Computed values

r²SCAN+U gives Sr2CrVO6 in Fm-3m a shear modulus of 115 GPa, a Young's modulus of 286 GPa, a Poisson ratio of 0.24, a density of 5.49 g/cm³, a hydrostatic bulk modulus of 185 GPa and a universal anisotropy index of 0.03.
r2SCAN predicts that La2AcO4Br in P4/mmm has a nearest neighbours (La–O) of 2.31 Å, a nearest neighbours (Ac–O) of 2.60 Å and a nearest neighbours (La–Br) of 3.70 Å.
r2SCAN gives ScZrV2Sb2 in I4mm (remark: With all its spins parallel, the crystal lies 164 meV per spin above this order in r2SCAN, which is far less than in the model. So its spins don't follow the model, and none of these values can be relied on) a mean spins with what they induce (V) of 1.73 μB.
r2SCAN gives BaCa2Ti2O7 in I4/mmm a gap slope with pressure of 12.8 meV/GPa, a calculated gap slope with log volume of -2.05 eV, a calculated least direct gap slope with log volume of -1.74 eV and a hydrostatic bulk modulus of 160 GPa.
r²SCAN+rVV10 gives C14H28CdN2O12S2 in P-1 an energy above hull of 122 meV/atom, a cohesive energy of 4.41 eV/atom and a density of 1.79 g/cm³.
r2SCAN gives BaCu2Sb2 in I4/mmm a reflectance (450 nm) of 46 %, a reflectance (550 nm) of 47 %, a reflectance (633 nm) of 45 % and a reflectance (650 nm) of 44 %.
r²SCAN+rVV10 predicts that Ta3SBr7 in Cm has an electron mass within layers of 5.3 m_e, an electron density of states mass of 3.5 m_e, an effective density of conduction states at 300 K of 1.6e+20 per cm³, a distance to the next conduction band of 1.01 eV, a hole mass of 7.4 m_e and a hole mass within layers of 6.9 m_e.
r²SCAN+U+rVV10 gives NaPuVCl6 in P-31c a volume of 25.5 Å³/atom.
r²SCAN+rVV10 gives Cs3Pb2Cl4F3 in Imm2 a distance to the next valence band of 0.33 eV.
r²SCAN+U gives Ra2GdMoO6 in I4/mmm an energy above hull of 0.0 meV/atom, a density of 8.50 g/cm³ and a formation energy with spin-orbit coupling of -2.979 eV/atom.
r2SCAN predicts that K2AgNpO6 in I4/mmm (remark: Its Ag is formally divalent, but has no moment here. Opposed spins weren't tried, and may lie lower and have a far wider gap, so this state and its values may be false) has a hole mass (in the ab plane) of 2.0 m_e and a hole mass (along c) of 1.7 m_e.
HSE06 gives K2Li3FeO4 in P21/c a calculated band gap of 4.61 eV.
r2SCAN predicts that BaGdCuO2(BO3) in P4bm has a net moment of 0.00 μB/atom.
r2SCAN predicts that Sc6Ag5Sn in Immm has a states at Fermi level with spin-orbit coupling of 0.71 per eV per atom.
r2SCAN predicts that SrBPO5 in P3121 has a quadrupole coupling size (B) of 0.853 MHz, a highest NQR line (B) of 0.482 MHz, a field gradient Vzz (P) of 5.32 ×10²¹ V/m² and a field gradient's asymmetry (P) of 0.93.
r2SCAN gives ScHf2InN in P4/mmm an interband ε2 (3 eV) of 18 and an interband ε2 (5 eV) of 8.8.